BEEF-vdW gives Co replacing Cu (site 2 of 2) in triclinic MgCu2Zn10 (P-1, triclinic) (1 in 4) (remark: doubtful: it includes the strain energy of another functional's geometry) a substitution energy of -0.04 eV.

r2SCAN meta-GGA predicts that monoclinic ordered Hf0.5Ti0.5Au (C2/m, monoclinic) has an E_f of -0.51 eV atom⁻¹.

r2SCAN+D3(BJ) predicts that the neutral Se self-interstitial in triclinic In5Ga3Se7S (P1, triclinic) (32-atom cell, from the pure elements) has a formation energy E_f of 1.99 eV.

DFT (PBEsol) predicts that Be replacing Fe in cubic Fe3Ge (Pm-3m, cubic) (1 in 24) (remark: doubtful) has a cell spin magnetic moment of 46.03 Bohr magnetons.

r2SCAN+rVV10 gives monoclinic HfNbSe3Te (Pm, monoclinic) a DOS near E_F (about ±0.4 eV) of 0.472 states/eV per atom, a G_VRH of 26.08 GPa, a Hill Young's modulus E_H of 63.27 GPa and a Poisson's ratio (Voigt–Reuss–Hill average) of 0.213.

HSE06 hybrid DFT predicts that a neutral interstitial H atom in rhombohedral Y2MnSnO6 (R3, rhombohedral) (40-atom cell) has a calculated largest spacing between adjacent energy levels near the Fermi level of 1.133 eV, a calculated E_gap (HOMO-LUMO) of 1.133 eV, a cell spin magnetic moment of 19 Bohr magnetons and a max. atomic spin moment m_s of 4.558 Bohr magnetons.

r2SCAN+D3(BJ)-ATM predicts that monoclinic K2HOBr (P21/m, monoclinic) has an E_f of -1.74 eV atom⁻¹.

HISS+SOC predicts that a (100) film of IrZn8 (about 8 Å thick ({110} on the underlying cubic axes), with Hg for the outermost Zn) has a DOS near E_F (about ±0.2 eV) of 0.254 states/eV per atom.

DFT-LDA gives Y replacing Mo in 2H-molybdenum diselenide (1 in 8) (remark: doubtful: the moment doesn't fit the electron count, so bands are partly filled on this k-mesh) a cell spin magnetic moment of 1.889 Bohr magnetons and a max. atomic spin moment m_s of 0.461 Bohr magnetons.

r2SCAN+SOC predicts that Y substituting for Cr in Cr (Im-3m) (1 in 32) has a DOS near E_F (about ±0.4 eV) of 0.670 states/eV per atom.

r2SCAN meta-GGA gives orthorhombic ZnGaNO (Pmc21, orthorhombic) a mean atomic volume of 11.7 A^3/atom.

vdW-DF2 predicts that a neutral I antisite on the Br site in a sheet of AcFBrI (36-atom cell, from the pure elements) (remark: doubtful: it includes the strain energy of another functional's geometry) has a formation energy E_f of 0.62 eV.

r2SCAN+D3(BJ)+SOC gives an isolated sheet of trigonal magnesium iodide (MgI2) (P3m1, trigonal) (1 layer) an E_f of -1.40 eV atom⁻¹.

r2SCAN+D3(BJ)-ATM predicts that the (010) surface of Sr2ScBiO6 (P21/c) (8.7 Å film) has a calculated bandgap energy of 1.43 eV.

HSE12s predicts that Co replacing Mn in a sheet of Ca2MnI6 (1 in 4) has an E_vac − E_VBM of 7.26 eV.

r2SCAN meta-GGA predicts that triclinic Sc8CuC4 (P-1, triclinic) has a DOS near E_F (about ±0.4 eV) of 0.718 states/eV per atom.